Within PET-MAD-S 1.6 (machine-learned potential), CsCl-type NiAl (+1.6% equibiaxial strain in (110)) is found to have a lowest ω_opt(Γ) (< 0 if imaginary) of 274.0 cm-1.
ZrSiC2 (P63mc) was studied in PBE, where its lowest ω_opt(Γ) (< 0 if imaginary) equals 15.36 cm-1.
Within PBEsol, ZnHgSTe (Pmm2) (+4.5% shear strain between [100] and [001]) is found to have a lowest ω_opt(Γ) (< 0 if imaginary) of 31.84 cm-1.
Mn1 Pt1 Si1 (F-43m) was studied in r2SCAN, where its lowest ω_opt(Γ) (< 0 if imaginary) equals 233.6 cm-1.
Within PBEsol, B6 Sr1 (Pm-3m) (ε_[110] = -1.6%, uniaxial) is found to have a lowest ω_opt(Γ) (< 0 if imaginary) of 151.9 cm-1.
Within r2SCAN, Ga1 N2 Sc1 (R-3m) is found to have a lowest ω_opt(Γ) (< 0 if imaginary) of 89.43 cm-1.
Within SevenNet-0 (machine-learned potential), In3Ag5 (Pm) is found to have a lowest ω_opt(Γ) (< 0 if imaginary) of 34.54 cm-1.
Within rev-vdW-DF2, a 2D sheet of Pt1 Te1 is found to have a lowest ω_opt(Γ) (< 0 if imaginary) of 88.86 cm-1.
Within revPBE, LiPdAl2 (Fm-3m) is found to have a lowest ω_opt(Γ) (< 0 if imaginary) of 178.6 cm-1.
Within MACE-MPA-0 (machine-learned potential), Al1 Co1 Cu1 Rh1 (F-43m) is found to have a lowest ω_opt(Γ) (< 0 if imaginary) of 173.7 cm-1.
Cd1 Co2 O3 (I-4m2) was studied in PET-OMat-S (machine-learned potential) (remark: not the ground state), where its lowest ω_opt(Γ) (< 0 if imaginary) equals 79.04 cm-1.
When unstrained Ca2SiO4 (β (larnite), P21/c) is measured, the refractive index is 1.715 (at 589 nm). Within PBEsol, K2NiF4-type Ca₂SiO₄ (I4/mmm) (+2% biaxial strain in (110), no Poisson relaxation) is found to have a lowest ω_opt(Γ) (< 0 if imaginary) of 167.2 cm-1, an average high-frequency dielectric constant of 3.792 and a long-wavelength refractive index n_∞ averaged over polarisation directions of 1.947.